{"formula": "CdHfN2", "sg": "I-42d", "xc": "MACE-MPA-0+D3(BJ) (machine-learned potential)", "elastic stiffness constant C44 [GPa]": 59.44, "Poisson's ratio from the Hill-averaged bulk and shear moduli": 0.354, "longitudinal sound velocity vl (polycrystalline) [km/s]": 4.612, "polycrystalline shear wave velocity [km/s]": 2.194, "θD from elastic constants [K]": 295.1}
{"formula": "Au2CuNb3Zn6", "sg": "Cmmm", "case": "ε_[010] = -3.6%, uniaxial", "xc": "vdW-DF-cx", "remark": "doubtful", "energy relative to the unstrained structure [meV per atom]": 5.668}